With HSE06, we obtain for half-Heusler TiNiPb a theoretical band gap of 0.4 eV.

Calculations on KAuC₂ (P4/mmm, No. 123) with r²SCAN yield a theoretical band gap of 2.0 eV.

With r2SCAN+rVV10, we obtain for BaAgTeF (P4/nmm) a theoretical band gap of 2.1 eV.

Calculations on CaAgScS₃ (P2₁/m, No. 11) with HSE06 yield a theoretical band gap of 1.6 eV.